Computed values

Compound, Space group, Case, Method, Remark, Result
Cu, Fm-3m, "F-F pair (F on Cu's site), 108-site supercell, 2.45 Å apart, on lattice sites 2.53 Å apart, sharing no host neighbours", PBEsol on rescaled r2SCAN geometries, the same calculation in r2SCAN missed its lab check on indium's pairs in Cu and Ag, binding energy of the complex (positive if association is favoured) 0.530 eV
one Ru atom on a free-standing 1H-WSe₂ sheet with an isolated W vacancy, -, -, HSE06+rVV10 on r2SCAN+rVV10 geometries, the same calculation in r2SCAN+rVV10 missed its lab check, "binding energy at the global-minimum site with respect to the free atom, positive if bound 10.40 eV; energy at the most stable site relative to an adatom on the pristine sheet -8.46 eV"
Mo, "Im3̄m, cubic", "pair of carbon interstitials, supercell of 108 sites, d(C–C) = 2.45 Å, 3 host neighbors in common, CN(C–Mo) = 6 each", PBEsol on rescaled r2SCAN geometries, "not checked against measurements; the interaction reaches far, so further shells and periodic images may matter", binding energy of the complex (positive if association is favoured) -0.591 eV
Pd single atom + V_S(top) in free-standing 1T-TiS₂ monolayer, -, -, HSE06+rVV10 on r2SCAN+rVV10 geometries, the same calculation in r2SCAN+rVV10 missed its lab check, "binding energy at the global-minimum site with respect to the free atom, positive if bound 2.95 eV; energy at the top of the pass-through barrier, relative to the atom far from the sheet -2.03 eV; energy at the most stable site relative to an adatom on the pristine sheet 0.18 eV; energy difference between the penetration transition state and an adatom on the pristine sheet, positive if the transition state is higher 1.10 eV"
single Sc adatom on suspended graphene containing a triple vacancy, -, -, r2SCAN+rVV10, this method missed its lab check, "binding energy at the global-minimum site with respect to the free atom, positive if bound 7.40 eV; energy at the top of the pass-through barrier, relative to the atom far from the sheet -7.32 eV; lowest-energy-site energy with respect to bulk scandium -3.21 eV; formation energy of the pass-through transition state, referenced to bulk Sc -3.13 eV; energy at the most stable site relative to an adatom on the pristine sheet -5.85 eV; energy difference between the penetration transition state and an adatom on the pristine sheet, positive if the transition state is higher -5.77 eV"
isolated Ta atom on substrate-free 1H-MoS₂ single layer with a same-side S vacancy pair on nearest-neighbour sites of the upper face, -, -, RPBE on r2SCAN+rVV10 geometries, the same calculation in r2SCAN+rVV10 missed its lab check; a lower state that displaces an atom of the sheet isn't counted, "binding energy at the global-minimum site with respect to the free atom, positive if bound 6.14 eV; energy at the most stable site relative to an adatom on the pristine sheet -3.83 eV"
one Zn atom on free-standing pristine monolayer h-BN, -, -, r2SCAN+rVV10, this method missed its lab check, "binding energy at the global-minimum site with respect to the free atom, positive if bound 0.14 eV; energy at the top of the pass-through barrier, relative to the atom far from the sheet 7.45 eV; lowest-energy-site energy with respect to bulk zinc 1.54 eV; formation energy of the pass-through transition state, referenced to bulk Zn 9.14 eV"
one Al atom on free-standing monolayer 1H-MoSe2 with O in place of one Se of the upper face, -, -, HSE06+rVV10 on r2SCAN+rVV10 geometries, the same calculation in r2SCAN+rVV10 missed its lab check, "binding energy at the global-minimum site with respect to the free atom, positive if bound 2.54 eV; energy at the top of the pass-through barrier, relative to the atom far from the sheet 0.12 eV; energy at the most stable site relative to an adatom on the pristine sheet -1.05 eV; energy difference between the penetration transition state and an adatom on the pristine sheet, positive if the transition state is higher 1.60 eV"
one Fe atom on free-standing monolayer 1H-WS2 with one W vacancy, -, -, rev-vdW-DF2 on r2SCAN+rVV10 geometries, the same calculation in r2SCAN+rVV10 missed its lab check, "binding energy at the global-minimum site with respect to the free atom, positive if bound 8.29 eV; energy at the most stable site relative to an adatom on the pristine sheet -6.34 eV"
single Ir adatom on a free-standing pristine 1T-PtSe₂ monolayer, -, -, r2SCAN+rVV10, this method missed its lab check; may not be converged; a lower state that displaces an atom of the sheet isn't counted, "binding energy at the global-minimum site with respect to the free atom, positive if bound 4.37 eV; lowest-energy-site energy with respect to bulk iridium 3.21 eV"
Al, Fm-3m, "Mn-F pair (Mn on Al's site and F off-centre on a vacant Al site), 108-site supercell, 4.26 Å apart, on lattice sites 2.82 Å apart, sharing no host neighbours, F beside 3 Al", RPBE on rescaled r2SCAN geometries, "the same calculation in r2SCAN missed its lab check on indium's pairs in Cu and Ag; takes r2SCAN's k-mesh correction, which is too large for this functional; may include binding to the vacancy beside F; may not be converged with the k-mesh", binding energy of the complex (positive if association is favoured) -0.061 eV
single Pt atom on unsupported 1H-phase MoTe₂ monolayer with one substitutional O at an upper-face Te site, -, -, rev-vdW-DF2 on r2SCAN+rVV10 geometries, the same calculation in r2SCAN+rVV10 missed its lab check, "binding energy at the global-minimum site with respect to the free atom, positive if bound 3.78 eV; energy at the top of the pass-through barrier, relative to the atom far from the sheet -2.80 eV; energy at the most stable site relative to an adatom on the pristine sheet -0.26 eV; energy difference between the penetration transition state and an adatom on the pristine sheet, positive if the transition state is higher 0.72 eV"